Formula	Symmetry	Case	Functional	Remark	Result
La2PtAuZn4	Amm2	Ni substituting for Pt, 1 in 4	MS-PBEl	doubtful: it includes the strain energy of another functional's geometry	ΔE_sub 1.53 eV
Zr₁₀Ga₆C	P3̄1m, no. 162	-	r2SCAN+SOC	-	near-Fermi-level density of states (DOS, window half-width ≈ 0.4 eV) 0.753 states/eV per atom
Y₃Sn₂Ge₂	Cmcm, no. 63	-	SG4	-	near-Fermi-level density of states (DOS, window half-width ≈ 0.4 eV) 0.386 states/eV per atom; energy of mixing ΔE_mix (reference states: Y₃Ge₄ and Y₃Sn₄, both in space group Cmcm) -3.286 meV atom⁻¹
Sr₂Au₂Al	Fdd2, no. 43	-	SevenNet-0 (machine-learned potential)	-	Voigt–Reuss–Hill shear modulus 13.99 GPa; E_VRH 37.45 GPa; ν_VRH 0.339; longitudinal acoustic velocity (polycrystalline average) 2.799 km/s; v_t (polycrystal) 1.382 km/s; θ_D from elastic constants 153.9 K
ordered Cu₂Si₀.₅Ge₀.₅	Imma, no. 74	-	GGA-PBEsol	-	heat of formation 0.01 eV per atom
TiAl	P3m1, no. 156	-	GGA-PBEsol	-	near-Fermi-level density of states (DOS, window half-width ≈ 0.4 eV) 0.873 states/eV per atom
Pd₄MgAl₃	Im3̄m, no. 229	-	PET-OMAD-S (machine-learned potential)	-	Voigt–Reuss–Hill shear modulus 49.96 GPa; E_VRH 134.1 GPa; highest phonon frequency at q = 0 for the cell used in the calculation 318.1 cm⁻¹; energy of mixing ΔE_mix (reference states: PdAl and PdMg, both in space group Pm3̄m) -18.19 meV atom⁻¹; ν_VRH 0.342; longitudinal acoustic velocity (polycrystalline average) 5.202 km/s
Ti3TaN	Pm-3m	C substituting for N, 1 in 8	HSE	-	ΔE_sub 2.27 eV
KHfO₃	C2/c, no. 15	-	rMS-RPBEl	doubtful: it includes the strain energy of another functional's geometry	heat of formation -2.43 eV per atom
Ba3Al2GeSi	Imm2	(100) surface, 10.7 Å film	r²SCAN	-	avg. NN distance r_NN 2.931 Å; extent of the slab's atomic coordinates along the surface normal 9.373 Å; smallest interatomic separation 2.403 Å
Ir4Pt5	I4/mmm	(110) surface, 11.7 Å film	HSE12s	-	near-Fermi-level density of states (DOS, window half-width ≈ 0.2 eV) 1.071 states/eV per atom
MgTi₂Sn	P4/mmm, no. 123	lead-on-magnesium substitution (PbMg), 25% Pb substitution	HSE	-	near-Fermi-level density of states (DOS, window half-width ≈ 0.4 eV) 0.550 states/eV per atom
RbCrSe₂	R3̄m, no. 166	(112̄0) surface, film thickness 7.6 Å	HISS	-	calculated energy gap 1.43 eV
YNi₂Cu₄	-	(101) surface slab, ~8 Å thick, indexed on the ordered crystal's axes, outermost Cu replaced by Au	HSE	-	calculated energy gap 0.00 eV
ScGe	Pnma	(001) surface, 10.8 Å film	WC	doubtful: it includes the strain energy of another functional's geometry	surface energy per unit area 1.83 J m⁻²
ZrInSb₂	Amm2, no. 38	neutral zirconium on the antimony site (ZrSb) (5-fold site), pure-element reservoirs, 24-atom supercell	PET-OMat-S (machine-learned potential)	-	formation energy E_f 1.63 eV
Cd₂ZnSeTe₂	Cmc2₁, no. 36	(010) surface, film thickness 3.8 Å	GGA-PBEsol	-	E_vac − E_CBM 3.56 eV
Ti2Nb2CN3	P4/mmm	(110) surface, 4.3 Å film	r2SCAN+D3(BJ)	-	surface energy per unit area 1.88 J m⁻²
CdAs₄	P2₁/c, no. 14	lead-on-arsenic substitution (PbAs) (4-fold site), 1 of 24 replaced	rMS-RPBEl	-	near-Fermi-level density of states (DOS, window half-width ≈ 0.4 eV) 0.130 states/eV per atom
Pt2Mg3	C2/m	-	HSE12s+SOC	-	near-Fermi-level density of states (DOS, window half-width ≈ 0.4 eV) 0.327 states/eV per atom
RuSn₂	I4/mcm, no. 140	-	DFT-LDA	-	near-Fermi-level density of states (DOS, window half-width ≈ 0.4 eV) 0.670 states/eV per atom
CuIn	C2/m	-	HSE	-	near-Fermi-level density of states (DOS, window half-width ≈ 0.4 eV) 0.201 states/eV per atom
zinc-blende BeSe	F-43m	I substituting for Se, 6.25% I	DD-RSH-CAM	doubtful	net magnetic moment of the simulation cell (spin only) 0.250 μ_B; largest local magnetic moment (spin contribution) 0.010 μ_B
MgV₄AlC₂	P6̄m2, no. 187	neutral carbon vacancy defect (Va_C), cell size N_atoms = 32	r²SCAN	-	near-Fermi-level density of states (DOS, window half-width ≈ 0.4 eV) 0.713 states/eV per atom
RuAl₈	I4/mmm, no. 139	(100) surface, film thickness 12.6 Å	r2SCAN+SOC	-	near-Fermi-level density of states (DOS, window half-width ≈ 0.2 eV) 0.372 states/eV per atom
HgGePAs	Cc, no. 9	-	MACE-MPA-0 (machine-learned potential)	-	atomic volume 24.4 Å³/atom
ScU₃Co₆Ge₂	P3m1, no. 156	-	AM05	-	near-Fermi-level density of states (DOS, window half-width ≈ 0.4 eV) 1.307 states/eV per atom; spin polarization around the Fermi energy 9.62 %; largest local magnetic moment (spin contribution) 0.683 μ_B; energy of mixing ΔE_mix (reference states: U₂Co₃Ge and Sc₂Co₃Ge, both in space group P63/mmc) 25.31 meV atom⁻¹
SrAg₂Te₂	P3̄m1, no. 164	(112̄0) surface, film thickness 13.9 Å	vdW-DF-C09	-	ionization energy 4.34 eV
CaAgGe2	-	(010) film, about 8 Å thick (on the ordered crystal's own axes), with Cd for the outermost Ag	GGA-PBEsol	-	near-Fermi-level density of states (DOS, window half-width ≈ 0.2 eV) 0.321 states/eV per atom
PbSnTeS	Pmmm, no. 47	-	SevenNet-0 (machine-learned potential)	-	heat of formation -0.34 eV per atom
Co₈Li₃ZnGe₄	I4/mmm, no. 139	-	HSEsol	-	near-Fermi-level density of states (DOS, window half-width ≈ 0.4 eV) 0.233 states/eV per atom
Ba₂VSe₄	P2₁/m, no. 11	-	GGA-PBEsol	-	heat of formation -1.46 eV per atom